Simulation summary

Calculations on hexagonal MnNb₃S₆ [P6₃22] with r2SCAN meta-GGA yield a magnetic moment per atom of 0.4 μB/atom.
With r2SCAN+U, we obtain for triclinic AgNi(HF₂)F₄ [P1̄] a magnetic moment per atom of 0.0 μB/atom.
Calculations on HfZr4Sb4 [P-6c2] with r2SCAN+rVV10 yield a magnetic moment per atom of 0.0 μB/atom.
With r2SCAN meta-GGA, we obtain for trigonal LaGa₂(BO₃)₃ [P321] a magnetic moment per atom of 0.0 μB/atom.
Calculations on AlRuReO6 [P42nm] with r2SCAN meta-GGA yield a magnetic moment per atom of 0.0 μB/atom.
With r2SCAN meta-GGA, we obtain for tetragonal Ta₅Re₃Ni₄ [P4/mmm] a magnetic moment per atom of 0.0 μB/atom.
Calculations on monoclinic CuFeO(PO₄) [C2/c] with r2SCAN meta-GGA yield a magnetic moment per atom of 0.0 μB/atom.
Calculations on orthorhombic CsAu (caesium auride) [Pnma] with r2SCAN+rVV10 yield a magnetic moment per atom of 0.0 μB/atom.
With r2SCAN+rVV10, we obtain for wurtzite aluminium arsenide [P6₃mc] a magnetic moment per atom of 0.0 μB/atom.
Calculations on orthorhombic InOBr (indium oxide bromide) [Pmmn] with optB86b-vdW yield a magnetic moment per atom of 0.0 μB/atom.
Calculations on BaThO3 [R3c] with r2SCAN meta-GGA yield a magnetic moment per atom of 0.0 μB/atom.
With DFT (PBE), we obtain for cubic V₆SiP [Pm3̄] a magnetic moment per atom of 0.0 μB/atom.
With r2SCAN+U, we obtain for orthorhombic Zn₂VO₄ [Imma] a magnetic moment per atom of 0.0 μB/atom.
Calculations on cubic TaTc₂Si [Fm3̄m] with r2SCAN meta-GGA yield a magnetic moment per atom of 0.0 μB/atom.
Calculations on Li4TiTcO6 [C2] with r2SCAN meta-GGA yield a magnetic moment per atom of 0.0 μB/atom.
With DFT (PBE), we obtain for orthorhombic CeRhGe₂ [Cmcm] a magnetic moment per atom of 0.0 μB/atom.